## tin ditelluride (SnTe2) (P63mc, hexagonal), S atom occupying a Te lattice site (S_Te) (site 1 of 2), 1 in 16
DFT (r2SCAN) results
DOS within ~0.4 eV of EF: 0.415 states/eV per atom

## LuIrAl (P-62m, hexagonal), Sn atom occupying an Al lattice site (Sn_Al), 16.7% Sn
r²SCAN+SOC results
DOS within ~0.4 eV of EF: 0.569 states/eV per atom

## Th3P4-type Pa3As4, neutral As vacancy (V_As), 28-atom cell
DFT (PBEsol) results
DOS within ~0.4 eV of EF: 1.789 states/eV per atom

## Ti10Al3Sb3 (P-62m, hexagonal), Cd atom occupying a Sb lattice site (Cd_Sb), 1 in 6
hybrid DFT (HSE06) results
DOS within ~0.4 eV of EF: 0.489 states/eV per atom

## ZrTiCu2Si4 (P4mm), neutral Si interstitial, 32-atom cell
r²SCAN+rVV10+SOC results
DOS within ~0.4 eV of EF: 0.221 states/eV per atom

## HfNb4MoN6 (R3)
DFT (PBEsol) results
DOS within ~0.4 eV of EF: 0.215 states/eV per atom

## MgYAuCu (F-43m), Ag substituting for Au, 1 in 8
DFT (PBEsol) results
DOS within ~0.4 eV of EF: 0.602 states/eV per atom

## beta-ditantalum nitride, Pb atom occupying a Ta lattice site (Pb_Ta), 1 in 18
DFT (PBEsol) results
DOS within ~0.4 eV of EF: 0.381 states/eV per atom